DFT results

- amorphous InGaZnO4 cooled from the melt at 270 K/ps, O atom (bonded to 2 In and 1 Ga at 1.86 to 2.14 Å), defect-free, quenched sample 7: r2SCAN with semicore states (remark: such values missed their lab check; a learned potential made the glass) ¹⁷O quadrupolar coupling constant C_Q 5.17 MHz